DFT results

| Compound | Symmetry | System | Theory | Remark | Surface energy [J/m2] | lab value |
|---|---|---|---|---|---|---|
| orthorhombic TiSi(010) | Cmmm, orthorhombic | film 12.5 angstroms in thickness | PBE | - | 1.14 | - |
| cubic Cr2CoAl(110) | F-43m, cubic | film 8.1 angstroms in thickness | PBE | doubtful | 2.46 | - |
| MnP-type PdSi(010) | - | film 5.2 angstroms in thickness | PBEsol | doubtful: it includes the strain energy of another functional's geometry | 1.46 | - |
| InGaPAs | P3m1 | (11-20) surface, 4.1 Å film | r2SCAN+D3(BJ) | doubtful: it includes the strain energy of another functional's geometry | 0.63 | - |
| hexagonal Mg5Pb(10-10) | P-62m, hexagonal | film 19.3 angstroms in thickness | LDA | doubtful: it includes the strain energy of another functional's geometry | 0.82 | - |
| orthorhombic HfZrSi4(100) | Pmma, orthorhombic | film 5.5 angstroms in thickness | MACE-MPA-0 (machine-learned potential) | - | 1.85 | - |
| tetragonal InBi(100) | P4/nmm, tetragonal | film 12.2 angstroms in thickness | PBEsol | - | 0.50 | - |
| 4H-Ag | P63/mmc | (0001) surface, 12.1 Å film | PET-OMat-S (machine-learned potential) | - | 0.69 | Ag (Fm-3m): mean surface energy = 1.14 J/m² (crystal-vapor) |
| zinc-blende CdSe(110) | F-43m, cubic | film 6.4 angstroms in thickness | PBEsol | - | 0.37 | - |
| tetragonal CaFe2PAs(100) | I4mm, tetragonal | film 3.8 angstroms in thickness | LDA | doubtful | 1.92 | - |
| orthorhombic BaCuF4(010) | Cmc2_1, orthorhombic | film 21.4 angstroms in thickness | r²SCAN | doubtful: it includes the strain energy of another functional's geometry | 0.32 | - |
| orthorhombic IrGe(010) | Pnma, orthorhombic | film 7.1 angstroms in thickness | MACE-MPA-0 (machine-learned potential) | - | 1.43 | - |
| trigonal ScAlN2(11-20) | P3m1, trigonal | film 8.3 angstroms in thickness | revPBE | doubtful: it includes the strain energy of another functional's geometry | 1.37 | - |
| rhombohedral NaCrSe2(11-20) | R-3m, rhombohedral | film 7.6 angstroms in thickness | LDA | doubtful: it includes the strain energy of another functional's geometry | 0.85 | - |
| TiO2-II | Pbcn | (001) surface, 4.9 Å film | LDA | doubtful: it includes the strain energy of another functional's geometry | 1.27 | TiO2 (rutile, P42/mnm): mean surface energy = 2.2 J/m² (calorimetry) |
| monoclinic RhNi2Al3(001) | C2/m, monoclinic | film 18.7 angstroms in thickness | PBEsol | - | 1.75 | - |
| tetragonal GaAl2NP2(100) | I-4m2, tetragonal | film 7.3 angstroms in thickness | r2SCAN+D3(BJ) | doubtful: it includes the strain energy of another functional's geometry | 1.08 | - |
| trigonal Al2NP(11-20) | P3m1, trigonal | film 5.2 angstroms in thickness | PBE | - | 0.67 | - |
| TiZrO4 | P-421m | (100) surface, 9.5 Å film | PBE | - | 0.74 | - |
| orthorhombic In2GaN2As(010) | Imm2, orthorhombic | film 5.6 angstroms in thickness | r²SCAN | doubtful: it includes the strain energy of another functional's geometry | 1.05 | - |
| Pt2STe | P21/m | (010) surface, 7.5 Å film | PBEsol | - | 1.03 | - |
| trigonal LaLuO3(11-20) | P3m1, trigonal | film 5.6 angstroms in thickness | PBEsol | doubtful: it includes the strain energy of another functional's geometry | 1.26 | - |
| trigonal NiCdSn2(10-10) | P-3m1, trigonal | film 11.0 angstroms in thickness | vdW-DF2 | - | 0.54 | - |
| rhombohedral ZnSnAsSb(11-20) | R3m, rhombohedral | film 10.6 angstroms in thickness | r2SCAN+SOC | doubtful: it includes the strain energy of another functional's geometry | 0.54 | - |
| monoclinic NaLaAg2Zn2(010) | Cm, monoclinic | film 9.3 angstroms in thickness | PBE | doubtful: it includes the strain energy of another functional's geometry | 0.95 | - |
| tetragonal MnFe2Co(110) | P4mm, tetragonal | film 4.0 angstroms in thickness | r²SCAN | doubtful: it includes the strain energy of another functional's geometry | 2.13 | - |
| PdTe2 | P-3m1 | (10-10) surface, 17.5 Å film | r2SCAN+rVV10 | doubtful: it includes the strain energy of another functional's geometry | 0.61 | - |
| rhombohedral SrSi2(11-20) | R-3m, rhombohedral | film 7.8 angstroms in thickness | PBEsol | - | 0.98 | - |
| cubic In(110) | Im-3m, cubic | film 15.8 angstroms in thickness | LDA | doubtful: it includes the strain energy of another functional's geometry | 0.50 | In (I4/mmm): mean surface energy = 0.63 J/m² (generally measured just below the melting point) |
| monoclinic ZnSiO3(100) | C2/m, monoclinic | film 17.6 angstroms in thickness | LDA | - | 2.04 | - |
| tetragonal In5P4Sb(100) | I-4m2, tetragonal | film 4.3 angstroms in thickness | optB88-vdW | doubtful: it includes the strain energy of another functional's geometry | 0.56 | - |
| trigonal MgZnO2(11-20) | P3m1, trigonal | film 8.2 angstroms in thickness | LDA | doubtful: it includes the strain energy of another functional's geometry | 1.55 | - |